compound; space group; system; functional; remark; polycrystalline P-wave velocity [km s⁻¹]; transverse acoustic velocity vT in polycrystalline form [km s⁻¹]; elastic Debye temperature θD [K]
cubic Cu₃PS₄; P4̄3m, #215; -; DFT-r2SCAN; -; 5.596; 2.811; 364.1
cubic NbPt₇; Fm3̄m, #225; -; PET-OMat-S (machine-learned potential); -; 4.192; 1.953; 260.8
cubic RbKZnTe; F4̄3m, #216; on the lattice of RbKHgTe; PET-MAD-S 1.6 (machine-learned potential); -; 2.731; 1.534; 151.4
CrMo3; Fm-3m; at 5 GPa; SevenNet-0 (machine-learned potential); -; 5.470; 1.400; 193.9
orthorhombic ordered AlP₀.₈₇₅As₀.₁₂₅; Fmm2, #42; -; DFT-r2SCAN; -; 7.881; 4.496; 541.2
tetragonal TaMnPd₆; P4/mmm, #123; -; rVV10; -; 4.914; 2.623; 348.8
full-Heusler TiFe₂Ge; -; -; DFT (LDA); -; 7.201; 4.079; 600.6
cubic CdCu₃O₄; Pm3̄n, #223; -; SevenNet-l3i5 (machine-learned potential); -; 5.631; 2.516; 380.2
MnFeCd; Pnma; -; DFT-PBEsol; -; 4.066; 1.994; 273.8
Sc6AlGaO; P4/nmm; -; DFT-PBEsol; -; 6.328; 3.659; 458.8
Sc3TlC; Pm-3m; -; DFT-r2SCAN; -; 5.990; 3.783; 466.4
YNi4Cd; F-43m; -; PET-OMat-S (machine-learned potential); -; 5.060; 2.733; 373.1
orthorhombic Fe₇Pt; Pmmm, #47; -; DFT-PBEsol; -; 5.421; 2.856; 417.5
Sr2RuAlO6; Fm-3m; -; MACE-MPA-0 (machine-learned potential); not the ground state; 6.884; 3.820; 556.6
cubic Mn₃Ga; Pm3̄m, #221; -; SevenNet-0 (machine-learned potential); doubtful: the cell is unstable against strain in DFT; 4.182; 1.868; 270.2
V7Ge; Pm-3; -; PET-OMat-S (machine-learned potential); -; 6.499; 3.365; 470.9